With r²SCAN, we obtain for monoclinic AsBiP2Sc4 in P2/m a density of states within about 0.4 eV of the Fermi energy of 0.178 states/eV per atom and an ω_max(Γ) of the simulation cell of 317.9 cm-1.
Calculations on trigonal As2Zn in P-3m1 with HSE (remark: doubtful) yield a density of states within about 0.4 eV of the Fermi energy of 0.335 states/eV per atom.
With GGA-PBEsol, we obtain for Hf2NbRh6Zn3 in Immm (-2.25% uniaxial strain along [010]) a density of states within about 0.4 eV of the Fermi energy of 0.445 states/eV per atom, an E_strained − E_unstrained of 2.272 meV/atom and a stress along the uniaxial loading direction (positive for tension) of -2.538 GPa.
Calculations on ZrCu3NiGa in R3m with DFT-LDA yield a density of states within about 0.4 eV of the Fermi energy of 0.376 states/eV per atom.
Calculations on cubic Ir6MoV in Fm-3m with DFT-LDA yield a density of states within about 0.4 eV of the Fermi energy of 0.737 states/eV per atom, a G_Hill of 244.9 GPa, an E_Hill of 604.0 GPa, an ω_max(Γ) of the simulation cell of 221.3 cm-1, a mixing energy relative to VIr3 and MoIr3 in the Pm-3m structure of -1.773 meV/atom and a VRH Poisson's ratio of 0.233.
Calculations on HfZrV10 in C2/m (+1.6% biaxial strain in the (001) plane, other dimensions held) with HSE yield a density of states within about 0.4 eV of the Fermi energy of 1.135 states/eV per atom, an E_strained − E_unstrained of 8.512 meV/atom and a mean in-plane stress (negative in compression) of 5.531 GPa.
With BLYP, we obtain for AuSnSb in P213 (remark: doubtful) a density of states within about 0.4 eV of the Fermi energy of 0.429 states/eV per atom.
With r2SCAN+rVV10, we obtain for trigonal ordered NbSe1.75S0.25 in P3m1 a density of states within about 0.4 eV of the Fermi energy of 0.536 states/eV per atom and a mixing energy relative to NbSe2 and NbS2 in the P-3m1 structure of 0.430 meV/atom.